Computed values

Within r2SCAN+U shifted to the HSE06 gap, NaFe2Mo2O8(OH)·H2O (space group Cm) is found to have a static index of refraction (electronic only) of 2.00, an ion-clamped dielectric constant of 3.99, an index of refraction n for 589 nm light of 2.08, a Δn(λ → ∞) of 0.098, a Δn at 589 nm of 0.112 and a direct absorption edge (α = 1 μm⁻¹) of 2.86 eV.

CeSbBr6 (space group No. 12) was studied in r2SCAN+rVV10, where its local magnetic moment on Ce equals 1.01 Bohr magnetons.